Computed values

compound; space group; system; method; substitution energy [eV]
trigonal InGa3N4; P3m1, trigonal; Cd-on-Ga substitution (site 3 of 6), on 1 of 18 sublattice sites; hybrid DFT (HSE06); 4.13